Calculated properties

the reaction CH3C(C)(CH3)NH2* → CH3C(C)CH3* + NH2* on Mo(110); optB88-vdW//rev-vdW-DF2 (remark: not checked against measurements); ΔE_r (each adsorbed species calculated separately): -0.65 eV
Al(CH3)2Cl2(a) → Al(CH3)Cl2(a) + CH3(a) at the Al-terminated Al3Ta(110) surface; optB88-vdW//rev-vdW-DF2 (remark: this method puts whole depositions too far uphill); ΔE_r (each adsorbed species calculated separately): -0.34 eV
conversion of the ring species cyclo[CH2CH2CH2CH2CHCH]* to cyclo[CH2CH2CH2CHCHCH]* with release of H* onto Ru(10-11); rev-vdW-DF2 (remark: not checked against measurements); ΔE_r (each adsorbed species calculated separately): -0.55 eV
the reaction Ir(acac)3* + O* → Ir(acac)2* + CH3C(O)2CHC(CH3)O* on Ir(111), acac: acetylacetonate; optB88-vdW//rev-vdW-DF2 (remark: this method puts whole depositions too far uphill); ΔE_r (each adsorbed species calculated separately): -0.85 eV
amorphous Ta2O5 with 4.7 OH per nm², reaction O-H* + Mo(NtBu)2(NMe2)2 → O-Mo(NtBu)2(NMe2)* + HNMe2 (Mo(NtBu)2(NMe2)2 = bis(tert-butylimido)bis(dimethylamido)molybdenum), 1.27 nm² cell; optB88-vdW//r²SCAN+rVV10 (remark: not checked against measurements; one patch of a glass that a learned potential made; the slab has a lower form); ΔE, separated reactants → adsorbed products: -2.48 eV; ΔE_rxn (separated reactants → separated products): -1.45 eV; desorption energy of the gaseous by-product: 1.03 eV
hydroxylated m-ZrO2(-111) surface (4.5 bridging OH/nm²), reaction O-H* + Hf(MeCp)2Me2 → O-Hf(MeCp)Me2* + MeCpH (Hf(MeCp)2Me2 = dimethylbis(methylcyclopentadienyl)hafnium), 1.33 nm² cell; optB88-vdW//r²SCAN+rVV10 (remark: not checked against measurements); ΔE, separated reactants → adsorbed products: -1.59 eV; ΔE_rxn (separated reactants → separated products): -0.74 eV; net reaction energy with reactants and products at infinite separation and the surface annealed: -1.11 eV; desorption energy of the gaseous by-product: 0.85 eV
amorphous SiO2 with a methylated surface, used as a model of SiOCH, having 2.8 Si-CH3 and 1.4 OH per square nanometer, reaction APTES → C9H22NO3Si* + H* (by N-H scission, opening one of the surface's Si-O bonds; APTES = (3-aminopropyl)triethoxysilane), 1.45 nm² cell; ωB97M-V//r²SCAN+rVV10 (remark: not checked against measurements; one patch of a glass that a learned potential made; the slab may have a lower form); ΔE, separated reactants → adsorbed products: -0.99 eV
decomposition of chemisorbed or physisorbed Al(CH3)BrCl to surface-bound Al(CH3)Br and Cl on Al/Sc-terminated Al3Sc(111); RPBE//rev-vdW-DF2 (remark: this method puts whole depositions too far uphill); ΔE_r (each adsorbed species calculated separately): -0.14 eV
amorphous TiO2 with 4.1×10¹⁴ OH/cm², reaction O-H* + Hf(OiPr)4 → O-Hf(OiPr)3* + iPrOH (Hf(OiPr)4 = tetraisopropoxohafnium), 1.46 nm² cell; r²SCAN+rVV10 (remark: not checked against measurements; includes a surface proton's move; one patch of a glass that a learned potential made; the path is probably at a poor site); ΔE, separated reactants → adsorbed products: -2.45 eV; ΔE_rxn (separated reactants → separated products): -1.44 eV; net reaction energy with reactants and products at infinite separation and the surface annealed: -1.97 eV; desorption energy of the gaseous by-product: 1.01 eV
decomposition of the SiBr adsorbate to Br and Si adatoms on silicon-terminated tetragonal WSi2(112); RPBE//rev-vdW-DF2 (remark: not checked against measurements); ΔE_r (each adsorbed species calculated separately): -0.58 eV
clean Si(001)-2×1 with −1.5% in-plane biaxial strain, reaction Te (adatom) + Si (top layer) → Te (top layer) + Si (adatom) (an adatom's exchange into the top layer), 2.29 nm² cell; RPBE//r²SCAN+rVV10 (remark: not checked against measurements); reaction energy (negative = exothermic): 0.74 eV
amorphous Si3N4 with 4.3 NH2 and 4.3 NH per nm², etch step (*N)2SiF2 + HCl(g) → (*N)SiClF2 + *NH (HCl breaking the Si-N back bond; once the site has reacted with 1 HF), at the Si that starts bonded to F at 1.59, F at 1.61, N at 1.73 and N at 1.75 Å, whose 1.73 Å bond breaks, 1.16 nm² cell; r²SCAN+rVV10 (remark: not checked against measurements; its edge-sharing tetrahedra may be unusually reactive; one patch of a glass that a learned potential made; one site of one small amorphous model; the surface is metastable, as it has a lower form); reaction energy from separated reactants to product: 0.63 eV